We ran r2SCAN+rVV10 on BaAu2GeSe2S2 (space group C2) and found that its effective electron mass at 8° to the c direction is 0.29 mₑ, its electron effective mass at 8° from the normal to the bc plane is 0.38 mₑ and its effective electron mass in the b direction is 0.43 mₑ. We ran r2SCAN meta-GGA on FrK2PtO2 (space group Pnnm) and found that its effective electron mass in the b direction is 4.1 mₑ, its electron mass parallel to the c-axis is 9.3 mₑ and its electron m* (∥ a) is 11 mₑ. We ran r2SCAN+rVV10 on C19H25NO8 (space group P1) and found that its electron m* (∥ a) is 1.1 mₑ and its electron effective mass at 2° from the b axis is 12 mₑ. When EuSi6ON8 (space group Imm2) is calculated with r2SCAN meta-GGA, the effective electron mass in the b direction is 0.43 mₑ, the electron m* (∥ a) is 0.44 mₑ and the electron mass parallel to the c-axis is 0.54 mₑ.